{"compound": "Co1 Fe2 Ni4(110) surface", "space_group": "No. 139", "system": "8.7 Å film", "method": "PBEsol", "electron work function [eV]": 4.9}
{"compound": "In3Al3B2N8", "space_group": "Cmm2", "method": "r2SCANh", "computed maximum bandgap in the neighbourhood of the Fermi energy [eV]": 2.231, "computed gap between the highest occupied and lowest unoccupied levels [eV]": 2.231}
{"compound": "Br4 Ca1 Rb2(010) surface", "space_group": "No. 12", "system": "10.8 Å film", "method": "r2SCAN+rVV10+SOC", "conduction band minimum below the vacuum level [eV]": 2.0}
{"compound": "HfZrTiNi4As2P2", "space_group": "Pm", "method": "SevenNet-0 (machine-learned potential)", "speed of sound (shear waves, polycrystal) [km/s]": 2.541, "elastic Debye temperature θD [K]": 344.3}
{"compound": "Co4 Cu1 Se8", "space_group": "No. 216", "method": "r2SCAN+rVV10", "remark": "doubtful: it includes the strain energy of another functional's geometry", "E_f [eV atom⁻¹]": -0.3}
{"compound": "Au2 Ni1 Sc3(101̄0) surface", "space_group": "No. 164", "system": "12.1 Å film", "method": "HSE06", "DOS within ~0.2 eV of EF [states/eV per atom]": 0.556}
{"compound": "Ca3 Ga2 Ge2", "space_group": "No. 71", "method": "PBEsol", "DOS within ~0.2 eV of EF [states/eV per atom]": 0.262, "isotropic shear modulus μ (Hill approximation) [GPa]": 37.85, "Young's modulus (Voigt–Reuss–Hill average) [GPa]": 91.34, "Poisson's ratio from the Hill-averaged bulk and shear moduli": 0.207, "longitudinal acoustic velocity (polycrystalline average) [km/s]": 4.994, "speed of sound (shear waves, polycrystal) [km/s]": 3.037}
{"compound": "Ag1 Ba2", "space_group": "No. 139", "method": "r2SCAN+rVV10", "DOS within ~0.2 eV of EF [states/eV per atom]": 0.938, "Fermi velocity averaged over the Fermi surface [10⁵ m/s]": 3.945}
{"compound": "Ag2 Au6 Cu2 Mn1", "space_group": "No. 12", "method": "vdW-DF2", "remark": "doubtful: it includes the strain energy of another functional's geometry", "E_f [eV atom⁻¹]": 0.2}
{"compound": "Co1 Ni3 Pt3(010) surface", "space_group": "No. 44", "system": "9.0 Å film", "method": "PBEsol", "net magnetic moment μ [μB per atom]": 0.7}
{"compound": "Ba1 La1 Te2", "space_group": "No. 166", "system": "selenium replacing tellurium (Se_Te), 1 in 14", "method": "PET-OMAD-S (machine-learned potential)", "energy of substitution [eV]": -0.7}
{"compound": "C1 Si4 Sn1", "space_group": "No. 8", "system": "neutral carbon vacancy (V_C) (next to 4 Si), 36-atom cell, from the pure elements", "method": "optB88-vdW", "remark": "doubtful: it includes the strain energy of another functional's geometry", "defect formation enthalpy ΔHf [eV]": 0.2}
{"compound": "Bi1 In2 Li1 S1 Se1", "space_group": "No. 44", "method": "r2SCAN", "volume [Å^3/atom]": 29}
{"compound": "Ba6Pd2Zn", "space_group": "P-31m", "system": "(11-20) surface, 15.7 Å film", "method": "r2SCAN", "electron work function [eV]": 2.2}
{"compound": "Cu3 Ge1(101̄1) surface", "space_group": "No. 194", "system": "12.2 Å film", "method": "HSE12s", "DOS within ~0.2 eV of EF [states/eV per atom]": 0.230}
{"compound": "N6 Nb1 Ta2 V3", "space_group": "No. 174", "system": "neutral vanadium vacancy (Vac_V) (3-fold site), 36-atom cell", "method": "r2SCAN+D3(BJ)-ATM", "DOS within ~0.4 eV of EF [states/eV per atom]": 0.269}
{"compound": "Au1 Bi1(101̄0) surface", "space_group": "No. 194", "system": "15.9 Å film", "method": "HSEsol", "DOS within ~0.2 eV of EF [states/eV per atom]": 0.329}
{"compound": "Pb7 Se3 Te4", "space_group": "No. 1", "system": "neutral tellurium vacancy (V_Te) (site 3 of 4), 42-atom cell, from the pure elements", "method": "AM05", "remark": "doubtful: it includes the strain energy of another functional's geometry", "defect formation enthalpy ΔHf [eV]": 2.0}
{"compound": "Al3 As2 In3 P4", "space_group": "No. 156", "system": "neutral phosphorus vacancy (V_P) (site 3 of 4), 36-atom cell", "method": "DD-PBE0", "largest on-site spin moment [μ_B]": 0.073}
{"compound": "In1 Pd1 Zr6(100) surface", "space_group": "No. 139", "system": "6.6 Å film", "method": "HSE12s", "electron work function [eV]": 3.8}
{"compound": "Ni4 P2 Ti1(001) surface", "space_group": "No. 136", "system": "3.5 Å film", "method": "r2SCAN+rVV10", "γ_surf [J/m^2]": 2.3}
{"compound": "Gd2 O4 Zn1", "space_group": "No. 12", "system": "aluminum replacing zinc (Al_Zn), 1 in 4", "method": "PBEsol+SOC", "remark": "doubtful", "total spin moment per cell [μ_B]": 54.63, "largest on-site spin moment [μ_B]": 6.738, "largest absolute orbital contribution to an atom's magnetic moment [μ_B]": 0.021}
{"compound": "Cu4Hg2Si2S4Te3Se", "space_group": "P1", "method": "PET-OMat-S (machine-learned potential)", "speed of sound (shear waves, polycrystal) [km/s]": 1.992, "elastic Debye temperature θD [K]": 232.9}
{"compound": "C1 N2 Nb1 Ti2(100) surface", "space_group": "No. 107", "system": "4.6 Å film", "method": "r2SCAN+D3(BJ)-ATM", "electron work function [eV]": 3.5}
{"compound": "Ca1 In2 Pd4", "space_group": "No. 140", "method": "PBEsol", "volume [Å^3/atom]": 19}
{"compound": "CdI2-type NiO₂", "method": "evGW0@PBEsol", "computed maximum bandgap in the neighbourhood of the Fermi energy [eV]": 2.014, "computed gap between the highest occupied and lowest unoccupied levels [eV]": 2.014}
{"compound": "Hf5 N6 Y1(010) surface", "space_group": "No. 12", "system": "9.6 Å film", "method": "HSE06", "remark": "doubtful: it includes the strain energy of another functional's geometry", "γ_surf [J/m^2]": 3.2}
{"compound": "Al1 Co7 Si8", "space_group": "No. 1", "system": "close pair", "method": "r2SCAN+rVV10", "remark": "doubtful: it includes the strain energy of another functional's geometry", "pair interaction energy (negative = attractive) [eV]": 0.146}
{"compound": "Au5 Cu6 Ni1", "space_group": "No. 65", "system": "neutral gold vacancy (V_Au) (site 3 of 3), 36-atom cell, from the pure elements", "method": "PBEsol", "defect formation enthalpy ΔHf [eV]": 1.2}
{"compound": "As1 Pb3 Zr5", "space_group": "No. 193", "system": "neutral lead antisite on the zirconium site (Pb_Zr) (7-fold site), 36-atom cell, from the pure elements", "method": "PBEsol", "defect formation enthalpy ΔHf [eV]": 3.0}
{"compound": "Ca2 Pt1 Si1", "space_group": "No. 160", "method": "LDA", "DOS within ~0.4 eV of EF [states/eV per atom]": 0.661}
{"compound": "H3 O6 P2 Rb1", "space_group": "No. 2", "system": "silicon replacing phosphorus (Si_P) (site 2 of 2), 1 in 4", "method": "DD-RSH-CAM", "remark": "doubtful", "computed maximum bandgap in the neighbourhood of the Fermi energy [eV]": 4.952}